DFT results

PBEsol on HSE06 geometries run on 4H-silicon carbide, Ga on the Si site, 4H polytype, charge 0, spin 1/2, on the hexagonal site of Si, about C1 symmetry finished: spin population summed over all C atoms = 0.90 electrons, spin population summed over all Ga atoms = 0.02 electrons, spin population summed over all Si atoms = 0.08 electrons